Computed values

compound; space group; method; result
Hf3Ni8Ga; R3m; DFT (r2SCAN); "intraband plasma frequency 2.59 eV; r.m.s. Fermi speed 2.28 ×10⁵ m/s; product of resistivity and mean free path 18.2 ×10⁻¹⁶ Ω m²; lowest free-carrier plasma energy 2.53 eV; maximum plasma frequency 2.72 eV; ρ × λ (best axis) 17.3 ×10⁻¹⁶ Ω m²"
CaLaIrGe2; C2/m; DFT (r2SCAN); "intraband plasma frequency 2.50 eV; r.m.s. Fermi speed 3.34 ×10⁵ m/s; product of resistivity and mean free path 28.8 ×10⁻¹⁶ Ω m²; lowest free-carrier plasma energy 1.31 eV; maximum plasma frequency 3.51 eV; ρ × λ (best axis) 16.1 ×10⁻¹⁶ Ω m²"
SrAu2In5; Immm; DFT (r2SCAN); "intraband plasma frequency 4.87 eV; r.m.s. Fermi speed 8.33 ×10⁵ m/s; product of resistivity and mean free path 18.1 ×10⁻¹⁶ Ω m²; lowest free-carrier plasma energy 4.42 eV; maximum plasma frequency 5.64 eV; ρ × λ (best axis) 13.8 ×10⁻¹⁶ Ω m²"
Sc6C2S; P-31m; DFT (r2SCAN); "intraband plasma frequency 2.06 eV; r.m.s. Fermi speed 2.05 ×10⁵ m/s; product of resistivity and mean free path 25.7 ×10⁻¹⁶ Ω m²; lowest free-carrier plasma energy 1.94 eV; maximum plasma frequency 2.27 eV; ρ × λ (best axis) 22.3 ×10⁻¹⁶ Ω m²"
Pu2Al3Ge; R-3m; DFT (r2SCAN); "intraband plasma frequency 2.02 eV; r.m.s. Fermi speed 2.00 ×10⁵ m/s; product of resistivity and mean free path 27.4 ×10⁻¹⁶ Ω m²; lowest free-carrier plasma energy 1.96 eV; maximum plasma frequency 2.14 eV; ρ × λ (best axis) 26.9 ×10⁻¹⁶ Ω m²"
CaHf2Rh3; P4/mmm; DFT (r2SCAN); "intraband plasma frequency 4.44 eV; r.m.s. Fermi speed 5.27 ×10⁵ m/s; product of resistivity and mean free path 14.2 ×10⁻¹⁶ Ω m²; lowest free-carrier plasma energy 3.85 eV; maximum plasma frequency 5.44 eV; ρ × λ (best axis) 10.1 ×10⁻¹⁶ Ω m²"
VMnB4; P6/mmm; DFT (r2SCAN); "intraband plasma frequency 4.32 eV; r.m.s. Fermi speed 4.27 ×10⁵ m/s; product of resistivity and mean free path 12.0 ×10⁻¹⁶ Ω m²; lowest free-carrier plasma energy 4.29 eV; maximum plasma frequency 4.33 eV; ρ × λ (best axis) 11.9 ×10⁻¹⁶ Ω m²"
Sr2Co3; P-3m1; r2SCAN+rVV10; "intraband plasma frequency 3.20 eV; r.m.s. Fermi speed 4.01 ×10⁵ m/s; product of resistivity and mean free path 20.8 ×10⁻¹⁶ Ω m²; lowest free-carrier plasma energy 1.28 eV; maximum plasma frequency 3.81 eV; ρ × λ (best axis) 14.7 ×10⁻¹⁶ Ω m²"
Ba2NiAsN; P4/mmm; DFT (r2SCAN); "intraband plasma frequency 3.89 eV; r.m.s. Fermi speed 6.55 ×10⁵ m/s; product of resistivity and mean free path 21.9 ×10⁻¹⁶ Ω m²; lowest free-carrier plasma energy 0.75 eV; maximum plasma frequency 6.66 eV; ρ × λ (best axis) 7.49 ×10⁻¹⁶ Ω m²"
Y6Bi2AsTe3; C2/m; r2SCAN+rVV10; "intraband plasma frequency 2.67 eV; r.m.s. Fermi speed 4.79 ×10⁵ m/s; product of resistivity and mean free path 35.5 ×10⁻¹⁶ Ω m²; lowest free-carrier plasma energy 2.33 eV; maximum plasma frequency 3.08 eV; ρ × λ (best axis) 26.6 ×10⁻¹⁶ Ω m²"
NaCl-type LuS; -; DFT (r2SCAN); "intraband plasma frequency 7.42 eV; r.m.s. Fermi speed 9.91 ×10⁵ m/s; product of resistivity and mean free path 9.31 ×10⁻¹⁶ Ω m²"
LaMg2Zn2Ga2; R-3m; DFT (r2SCAN); "intraband plasma frequency 3.89 eV; r.m.s. Fermi speed 7.40 ×10⁵ m/s; product of resistivity and mean free path 24.4 ×10⁻¹⁶ Ω m²; lowest free-carrier plasma energy 3.13 eV; maximum plasma frequency 4.22 eV; ρ × λ (best axis) 21.0 ×10⁻¹⁶ Ω m²"